First-principles data

Within optB88-vdW//r²SCAN+rVV10, the reaction O-H* + Ti(NMe2)4 → O-Ti(NMe2)3* + HNMe2 (Ti(NMe2)4 = tetrakis(dimethylamido)titanium) on model Ru native oxide: disordered RuO$_{2}$ overlayer on Ru(0001), 3.8 OH per nm² (1.57 nm² supercell) (remark: r2SCAN+rVV10 missed its lab check on barriers; a structure isn't fully relaxed; its electronic state is in doubt; one patch of a glass that a learned potential made) is found to have an energy of the transition state with respect to the separated reactants of -2.54 eV.

Within rev-vdW-DF2//r²SCAN+rVV10, the reaction [C2H5O]* + Ru(chd)(CO)3 → [C2H5O]Ru(chd)(CO)2* + CO (Ru(chd)(CO)3 = tricarbonyl(1,3-cyclohexadiene)ruthenium) at a full inhibitor layer of ethanol (bound by EtOH → C2H5O* + ½ H2; 6.7 per nm²) on bare TiN(100) (1.78 nm² cell) (remark: not checked against measurements; from a constrained structure, not a true saddle) is found to have an energy of the transition state with respect to the separated reactants of 5.56 eV.

Within r²SCAN+rVV10, the reaction O-H* + Ru(tmm)(CO)3 → O-Ru(CO)3(tmm·H)* (Ru(tmm)(CO)3 = tricarbonyl(trimethylenemethane)ruthenium) at a full inhibitor layer of 3-hexyne (bound by hexyne + H* → C6H11*; 2.8 per nm²), less one molecule per cell, on wurtzite CoO(0001) with 5.7 bridging OH per nm² (a model of cobalt's native oxide) (1.40 nm² cell) (remark: not checked against measurements) is found to have an energy of the transition state with respect to the separated reactants of 0.61 eV, an activation energy from the adsorbed state of 1.31 eV, a change in transition-state energy due to the inhibitor (inhibited − uninhibited, most favorable site on each) of 0.41 eV and an energy change of reaction from isolated reactants to adsorbed products of 0.11 eV.

Within r²SCAN+rVV10, the reaction O-[C3H9Si]* + SiH2I2 → O-SiH2I* + [C3H9Si]I at a full inhibitor layer of (dimethylamino)trimethylsilane (bound by SiMe3(NMe2) + H* → SiC3H9* + C2H7N; 2.8 per nm²), less one molecule per cell, on amorphous SiO$_{2}$ with 4.1 OH per 100 Å² of surface (1.45 nm² supercell) (remark: not checked against measurements; one patch of a glass that a learned potential made; the slab has a lower form) is found to have an energy of the transition state with respect to the separated reactants of 1.84 eV, an activation energy from the adsorbed state of 2.35 eV, an energy change of reaction from isolated reactants to adsorbed products of -0.19 eV and a reaction energy from the separated reactants to the separated products of 0.05 eV.

Within HSE06-D3(BJ)//r²SCAN+rVV10, the reaction Mo(CO)6 → Mo(CO)5* + CO on amorphous HfO$_{2}$ with a surface F density of 6.7 nm⁻² (1.19 nm² supercell) (remark: r2SCAN+rVV10 missed its lab check on barriers; one patch of a glass that a learned potential made; the slab has a lower form) is found to have an energy of the transition state with respect to the separated reactants of 0.47 eV.

Within r²SCAN+rVV10, the reaction HfCp(OMe)3 → Hf(C5H5)(OMe)2* + OMe* (HfCp(OMe)3 = (cyclopentadienyl)trimethoxohafnium) at a full inhibitor layer of butanethiol (bound by BuSH → C4H9S* + ½ H2; 6.1 per nm²) on clean (111) surface of copper (1.48 nm² supercell) (remark: not checked against measurements; a surface atom is drawn up, over an unknown barrier; from a constrained structure, not a true saddle) is found to have an energy of the transition state with respect to the separated reactants of 3.71 eV, an activation energy from the adsorbed state of 4.13 eV and a change in transition-state energy due to the inhibitor (inhibited − uninhibited, most favorable site on each) of 4.46 eV.

Within rev-vdW-DF2//r²SCAN+rVV10, the reaction [C4H9S]* + HfCp(NMe2)3 → NMe2* + [C4H9S]Hf(C5H5)(NMe2)2 (HfCp(NMe2)3 = (cyclopentadienyl)tris(dimethylamido)hafnium) at a full inhibitor layer of butanethiol (bound by BuSH → C4H9S* + ½ H2; 6.1 per nm²) on clean (110) surface of tungsten (1.48 nm² supercell) (remark: not checked against measurements; an inhibitor lifts off the surface, over an unknown barrier; from a constrained structure, not a true saddle) is found to have an energy of the transition state with respect to the separated reactants of 8.49 eV and an activation energy from the adsorbed state of 8.96 eV.

Within optB88-vdW//r²SCAN+rVV10, the reaction [C8H17S]* + Ru(EtCp)2 → EtCp* + [C8H17S]Ru(EtCp) (Ru(EtCp)2 = bis(ethylcyclopentadienyl)ruthenium) at a full inhibitor layer of 1-octanethiol (bound by OctSH → C8H17S* + ½ H2; 5.7 per nm²), less one molecule per cell, on clean (0001) surface of ruthenium (1.57 nm² supercell) (remark: not checked against measurements; a higher saddle may lie on the way; an inhibitor lifts off the surface, over an unknown barrier; from a constrained structure, not a true saddle; includes a rearrangement of the surface; the reference layer relaxed to a lower form; the top may be a constrained point on the way into the layer) is found to have an energy of the transition state with respect to the separated reactants of 2.64 eV and an activation energy from the adsorbed state of 3.38 eV.

Within HSE06-D3(BJ)//r²SCAN+rVV10, the reaction N-[C6H12BO2]* + HfCl4 → N-HfCl3* + [C6H12BO2]Cl at a full inhibitor layer of pinacolborane (bound by HBpin + H* → BC6H12O2* + H2; 1.7 per nm²), less one molecule per cell, on amorphous Si3N4 with 4.3 NH2 and 4.3 NH per nm² (1.16 nm² cell) (remark: not checked against measurements; its edge-sharing tetrahedra may be unusually reactive; one patch of a glass that a learned potential made; the slab has a lower form) is found to have an energy of the transition state with respect to the separated reactants of 0.06 eV, an activation energy from the adsorbed state of 2.37 eV, an energy change of reaction from isolated reactants to adsorbed products of -0.74 eV and a reaction energy from the separated reactants to the separated products of 0.05 eV.

Within r²SCAN+rVV10, the reaction [C4H9S]* + Ru(tmm)(CO)3 → [C4H9S]Ru(tmm)(CO)2* + CO (Ru(tmm)(CO)3 = tricarbonyl(trimethylenemethane)ruthenium) at a full inhibitor layer of butanethiol (bound by BuSH + NH2* → C4H9S* + NH3; 3.4 per nm²), less one molecule per cell, on Si(100)-(2×1), with one NH2 and one H on each dimer, and every NH2 on the same side of the row (1.18 nm² cell) (remark: not checked against measurements; an unconfirmed saddle) is found to have an energy of the transition state with respect to the separated reactants of 1.31 eV and an activation energy from the adsorbed state of 1.91 eV.

The reaction Si(OH)(OtBu)3 → Si(OtBu)3* + OH* (Si(OH)(OtBu)3 = tris(tert-butoxy)(hydroxy)silane) at a full inhibitor layer of (dimethylamino)trimethylsilane (bound by SiMe3(NMe2) → SiC5H14N* + ½ H2; 2.0 per nm²) on bare Mo(110) (1.54 nm² cell) was studied in r²SCAN+rVV10 (remark: not checked against measurements; from a constrained structure, not a true saddle; the inhibitors move aside, over an unknown barrier), where its energy of the transition state with respect to the separated reactants equals 1.12 eV, its activation energy from the adsorbed state equals 1.87 eV and its change in transition-state energy due to the inhibitor (inhibited − uninhibited, most favorable site on each) equals 3.02 eV.

Within optB88-vdW//r²SCAN+rVV10, the reaction Hf(MeCp)2Me(OMe) → Hf(MeCp)2(OMe)* + Me* (Hf(MeCp)2Me(OMe) = methoxo(methyl)bis(methylcyclopentadienyl)hafnium) on bare C54-phase TiSi$_{2}$(001) (1.57 nm² supercell) (remark: r2SCAN+rVV10 missed its lab check on barriers; the saddle may be that of another motion; the slab has a lower form) is found to have an energy of the transition state with respect to the separated reactants of -1.51 eV.

The reaction Ru(tmm)(CO)3 → Ru(tmm)(CO)2* + CO* (Ru(tmm)(CO)3 = tricarbonyl(trimethylenemethane)ruthenium) at a full inhibitor layer of 3-hexyne (bound by hexyne → C6H9* + ½ H2; 3.0 per nm²), less one molecule per cell, on bare Pt(111) (1.67 nm² cell) was studied in r²SCAN+rVV10 (remark: not checked against measurements; the top may be a constrained point on the way into the layer), where its energy of the transition state with respect to the separated reactants equals -0.37 eV and its change in transition-state energy due to the inhibitor (inhibited − uninhibited, most favorable site on each) equals 3.33 eV.

The reaction N-H* + MoF6 → N-MoF5* + HF on θ-phase TaN(0001) capped by one monolayer of NH in the next N positions (0.89 nm² supercell) was studied in r²SCAN+rVV10 (remark: this method missed its lab check on barriers; its electronic state is in doubt), where its energy of the transition state with respect to the separated reactants equals -0.29 eV.

The reaction Mo(MeCp)(CO)2(NO) → Mo(MeCp)(CO)(NO)* + CO (Mo(MeCp)(CO)2(NO) = dicarbonyl(methylcyclopentadienyl)(nitrosyl)molybdenum) on Mo native oxide, modeled as a-MoO$_{3}$ with 4.1 OH/nm² (1.46 nm² supercell) was studied in HSE06-D3(BJ)//r²SCAN+rVV10 (remark: r2SCAN+rVV10 missed its lab check on barriers; from a constrained structure, not a true saddle; its electronic state is in doubt; one patch of a glass that a learned potential made), where its energy of the transition state with respect to the separated reactants equals -0.32 eV.

The reaction Ru(acac)2(CO)2 → Ru(acac)(CO)2* + acac* (Ru(acac)2(CO)2 = bis(acetylacetonato)dicarbonylruthenium) on amorphous TiO$_{2}$ with 4.1 OH per 100 Å² of surface (1.46 nm² supercell) was studied in ωB97M-V//r²SCAN+rVV10 (remark: r2SCAN+rVV10 missed its lab check on barriers; one patch of a glass that a learned potential made; the saddle may be that of another motion), where its energy of the transition state with respect to the separated reactants equals -0.83 eV and its largest barrier from a minimum on the path itself equals 0.90 eV.